Computed values

Boltzmann equation in r2SCAN+rVV10 predicts that CaHgSn₂P₄ (space group I-4) has a Wigner coherence term as a fraction of the total lattice thermal conductivity at 300 K (r2SCAN, Boltzmann transport) of 15.58 %, a lattice thermal conductivity anisotropy κ_max/κ_min at 300 K (dispersion-corrected r2SCAN) of 1.3, a lattice thermal conductivity along the least conductive direction at 300 K (dispersion-corrected r2SCAN) of 0.71 W/(m K), a mean phonon Γ/ω (r2SCAN+vdW, 300 K) of 3.2 % and an average lattice thermal conductivity at 300 K from the Boltzmann transport equation with r2SCAN of 0.85 W/(m K). r2SCAN, with independent particles predicts that Ho₃TlS (space group Pnma) has an extinction coefficient k of the film at 365 nm of 1.66 and a refractive index n of the film at 365 nm of 2.03. r2SCAN gives BaGa₂As₂O₇ (space group R32) an E_f of -2.0 eV/atom. HSE06 predicts that LiScO₂ (space group I4₁/amd) (temperature: 300) has a lattice thermal conductivity along the most conductive direction at 300 K from the Boltzmann transport equation with HSE06 of 6.11 W/(m K), an average lattice thermal conductivity without isotope scattering at 300 K from the Boltzmann transport equation using HSE06 of 6.08 W/(m K), a fraction of the scattering of heat-carrying phonons arising from four-phonon (4ph) processes in an HSE06 Boltzmann transport calculation at 300 K of 29.1 %, a phonon mean free path at 50% cumulative lattice thermal conductivity at 300 K (BTE, HSE06) of 27.0 nm, a 300 K lattice thermal conductivity (LTC) along a from the Peierls–Boltzmann equation using HSE06 of 6.11 W/(m K) and a κ_lat along the b axis at 300 K from the phonon Boltzmann equation in HSE06 of 6.11 W/(m K).